K2WO2F4 (space group C2/m); optB88-vdW (remark: doubtful); orientationally averaged effective hole mass (harmonic average) 5.744 m0
strontium yttrium silver selenide (Sr2YAgSe4) (space group P2/m, #10); vdW-DF-cx; orientationally averaged effective hole mass (harmonic average) 0.486 m0
Au2CdSiTe4 (space group I-42m, #121); HSE06 hybrid DFT; orientationally averaged effective hole mass (harmonic average) 0.094 m0
calcium beryllium zinc sulfide (CaBeZn2S4) (space group P3m1, #156); DFT-LDA; orientationally averaged effective hole mass (harmonic average) 0.698 m0
InSi3C3N (space group Pm); r2SCAN meta-GGA (remark: doubtful); orientationally averaged effective hole mass (harmonic average) 0.617 m0
potassium lithium antimonide (KLi2Sb) (space group R-3m, #166); AM05; orientationally averaged effective hole mass (harmonic average) 0.296 m0
Rb2H4SeSI2 (space group Pmm2, #25); PBEsol+SOC; orientationally averaged effective hole mass (harmonic average) 1.057 m0
PbCaF4 (space group P4/mmm); DFT-LDA; orientationally averaged effective hole mass (harmonic average) 2.228 m0
cesium chloride (CsCl3) (space group R-3m, #166); DFT-LDA; orientationally averaged effective hole mass (harmonic average) 2.469 m0; G_Hill 8.94 GPa; Young's modulus (Voigt–Reuss–Hill average) 23.43 GPa; elastic constant C11 38.50 GPa; elastic constant C12 16.42 GPa
CsCaCO3F (space group P-6m2, #187); SCAN+rVV10 (remark: doubtful); orientationally averaged effective hole mass (harmonic average) 1.669 m0
indium gallium aluminum nitride (InGa4AlN6) (space group P3m1, #156); DFT (PBEsol); orientationally averaged effective hole mass (harmonic average) 0.595 m0; G_Hill 93.87 GPa; Young's modulus (Voigt–Reuss–Hill average) 239.5 GPa; elastic constant C11 311.8 GPa; elastic constant C12 119.0 GPa
Al4Se3SH4 (space group P1, #1); optB88-vdW; orientationally averaged effective hole mass (harmonic average) 2.351 m0
lithium gallium fluoride (LiGaF4) (space group Cmmm, #65); PBEsol+SOC; orientationally averaged effective hole mass (harmonic average) 2.998 m0
ordered Si0.5Ge0.1Sn0.4 (space group I-4m2, #119); TASK; orientationally averaged effective hole mass (harmonic average) 0.131 m0
Zn4Se3SF4 (space group P1); r2SCAN+D3(BJ) (remark: doubtful); orientationally averaged effective hole mass (harmonic average) 1.195 m0
SrTlO6I (space group P312, #149); PBEsol+D3 (remark: doubtful); orientationally averaged effective hole mass (harmonic average) 4.956 m0
ZnAlPSe (space group R3m, #160); DFT-LDA; orientationally averaged effective hole mass (harmonic average) 0.294 m0
RbFeO6Cl (space group P312); LDA+U (remark: doubtful); orientationally averaged effective hole mass (harmonic average) 2.046 m0
magnesium mercury zinc sulfide (MgHgZnS3) (space group Imm2, #44); DFT-LDA; orientationally averaged effective hole mass (harmonic average) 0.356 m0
BaSI (space group Immm, #71); TASK (remark: doubtful); orientationally averaged effective hole mass (harmonic average) 4.610 m0
MgB2S4 (space group I4/m, #87); r2SCAN meta-GGA; orientationally averaged effective hole mass (harmonic average) 0.666 m0
InGa3Al4As8 (space group R3m); DFT-LDA; orientationally averaged effective hole mass (harmonic average) 0.190 m0
ordered InGaTe0.5Se2.5 (space group Cm, #8); rVV10 (remark: doubtful: the gap is so narrow that the bands may be inverted); orientationally averaged effective hole mass (harmonic average) 0.737 m0
CaAl2As2 (space group R-3m); HLE17; orientationally averaged effective hole mass (harmonic average) 0.227 m0
sodium iridium selenide (NaIrSe2) (space group P-3m1, #164); DFT-LDA; orientationally averaged effective hole mass (harmonic average) 0.887 m0
LaSc2F3At6 (space group Cm, #8); rVV10; orientationally averaged effective hole mass (harmonic average) 0.417 m0
GdScCu2O2Te2 (space group P4mm, #99); AM05+U (remark: doubtful); orientationally averaged effective hole mass (harmonic average) 0.429 m0
ordered Rb0.5K0.5AuC2 (space group P-4m2, #115); DFT-LDA (remark: doubtful); orientationally averaged effective hole mass (harmonic average) 0.649 m0
ordered Ca2CdSb0.5As0.5Bi (space group Cm, #8); r2SCAN meta-GGA; orientationally averaged effective hole mass (harmonic average) 0.145 m0
BeSiBiSb (space group Cc, #9); SCAN+rVV10; orientationally averaged effective hole mass (harmonic average) 0.149 m0; formation energy referenced to the I-42d phases of BeSiSb2 and BeSiBi2 1.093 meV/atom
Pb3S2Se (space group C2/c, #15); HISS+SOC (remark: doubtful); orientationally averaged effective hole mass (harmonic average) 0.082 m0
ordered SrPb2Te2.5S0.5 (space group C2/m, #12); r2SCAN meta-GGA; orientationally averaged effective hole mass (harmonic average) 0.224 m0